DFT results

We ran r²SCAN on the Sr-Mg-Ir compound SrMg5Ir2 in Immm and found that its maximum ρλ over the transport axes is 21.7 ×10⁻¹⁶ Ω m².